First-principles data

* Nb3S4 (space group P6_3/m): PET-MAD-S 1.6 (machine-learned potential) compression modulus 85 GPa
* SnGe (space group P6_3/mmc): GFN1-xTB (tight binding) (remark: doubtful: it relaxed to a cell whose proportions differ from the given one's by over 8%) VRH shear modulus G 31.75 GPa, Hill-averaged Young's modulus 86.00 GPa, relative energy vs. the wurtzite polymorph -170.7 meV/atom, Poisson's ratio (Voigt–Reuss–Hill average) 0.354, polycrystalline longitudinal elastic wave velocity vl 4.350 km s⁻¹, transverse sound velocity vt of the polycrystalline aggregate 2.065 km s⁻¹
* YSc4Al2N7 (space group I4mm), (100) in-plane biaxial strain of -0.8%: GGA-PBE unit cell dimension c 30.92 Å, theoretical density 4.439 g cm⁻³, mean nearest-neighbour (NN) spacing 2.103 Å, minimum first-shell distance around N 2.006 Å, d_max from N to its first coordination shell 2.432 Å, (100) out-of-plane strain 0.410 %
* Sn5S9Se, sheet, +3% equibiaxial in-plane strain: r2SCAN meta-GGA (remark: doubtful) ionization potential 6.93 eV
* ScCd2AsO6 (space group P4/mmm): PET-OMat-S (machine-learned potential) average volume per atom 12.1 Å³/atom
* hexagonal NiSe: AM05 near-Fermi-level density of states (DOS, window half-width ≈ 0.2 eV) 0.634 states/eV per atom
* SiGe (space group P-3m1): GGA-PBEsol VRH shear modulus G 54.55 GPa, Hill-averaged Young's modulus 133.7 GPa, elastic constant C11 162.6 GPa, elastic constant C12 47.28 GPa, elastic constant C13 30.40 GPa, elastic constant C33 188.7 GPa
* Cd4Sn3Pb (space group I-42m): GGA-PBEsol calculated band gap 0.00 eV